DFT results

Formula  Space group  Case  Functional  Remark  Result
I6 K1 Mn1 Sb1  #149  -  r2SCAN  -  maximum site-projected spin moment 4.639 μB
Hf3 O1(11-20) slab  #182  film 5.5 angstroms in thickness  r²SCAN+D3(BJ)  -  work function φ 3.17 eV
Ag1 Au2 Ga1 Sc4(11-20) slab  #166  film 9.5 angstroms in thickness  HSE06  -  theoretical band-gap energy 0.00 eV
C7 Mo5 W2  #187  tantalum on the molybdenum site (site 1 of 3), Ta doping level: 20%  r2SCAN  -  density of states within about 0.4 eV of the Fermi energy 0.263 states/eV per atom
ordered Ba0.5Sr0.5PdZn  #164  gold on the zinc site, sublattice concentration 1/8  r2SCAN  -  a 4.472 Å; unit-cell parameter c 8.766 Å; mean dopant–neighbour distance over the 3 closest atoms 2.725 Å; relative change in volume per atom 0.042 %
ordered In0.5Ga0.5S  #186  atomically thin sheet, 3 layers thick  PBEsol+D3(BJ)  -  directional harmonic mean hole mass ⟨1/m_h*⟩⁻¹ 3.696 m₀
Ta3Mo  Pmma  neutral Ta vacancy (site 2 of 3), 32-atom cell, Mo-rich  SevenNet-0 (machine-learned potential)  -  formation energy E_f 2.32 eV
La3 Mn2 O14 Sb3  #166  gallium on the manganese site (8-fold site), sublattice concentration 1/4  PBE0  doubtful  theoretical widest gap in the density of states around E_F 1.216 eV
Sn2PtSe6  C2/m  Cl substituting for Se (next to 1 Pt and 2 Sn), 1 in 18  HSE06  -  theoretical widest gap in the density of states around E_F 0.917 eV; theoretical energy of the lowest unoccupied state relative to the highest occupied state 0.000 eV
KNa2P  Pmmn  (100) surface, 4.9 Å film  HSE06  -  theoretical band-gap energy 0.67 eV
Ag2 Al3 Sr1  #191  zinc on the silver site, sublattice concentration 1/12  PBEsol  -  substitutional energy 0.23 eV
HfTiVSe6  -  neutral Se vacancy (next to 2 Ti and 1 V) in a sheet, 27-atom cell  PBEsol  -  work function φ 5.12 eV
La2 O4 Zn1  #12  sulfur on the oxygen site (site 4 of 4), S doping level: 2.5%  HSE06  -  a 14.03 Å; unit cell dimension b 3.842 Å; unit-cell parameter c 10.02 Å; avg. dopant–NN distance 2.205 Å; relative change in volume per atom 1.233 %
In1 Mg5(100) slab  #38  film 6.5 angstroms in thickness  SevenNet-0 (machine-learned potential)  -  surface energy σ 0.57 J/m²
Hf1 Sb1 Sc1  #129  magnesium on the scandium site, sublattice concentration 1/8  HSE06  -  density of states within about 0.4 eV of the Fermi energy 0.536 states/eV per atom
rhombohedral BiFeO3  R3c  Co substituting for Fe, 1 in 6  r2SCAN  -  theoretical widest gap in the density of states around E_F 0.573 eV; theoretical energy of the lowest unoccupied state relative to the highest occupied state 0.000 eV